DFT results

We ran r2SCAN+rVV10 on rev-vdW-DF2 geometries on an ordered monolayer of the thiol C18H38S (R-SH → RS* + ½ H2, R = octadecyl) on bare Cu(111) surface (4.55 molecules per nm², 1 per cell) (remark: not checked against measurements) and found that its work function of the uncoated surface is 4.96 eV. When an ordered monolayer of the carboxylic acid C13H26O2 (R-COOH → RCOO* + ½ H2, R = dodecyl) on bare Mo(110) (4.09 molecules per nm², 2 per cell) is calculated with BEEF-vdW on rev-vdW-DF2 geometries (remark: not checked against measurements), the work function of the uncoated surface is 4.80 eV.